First-principles data

Compound; Symmetry; Method; Remark; Magnetization M [μB/atom]
monoclinic Al(OH)2Cl·2H2O; C2/c; r2SCAN+rVV10; -; 0.00
tetragonal PrCo2Ge2; I4/mmm; r2SCAN; 4f moments left out; 0.00
trigonal HfCdB; P-3m1; r2SCAN; -; 0.00
hexagonal SnICl; P63mc; r2SCAN; -; 0.00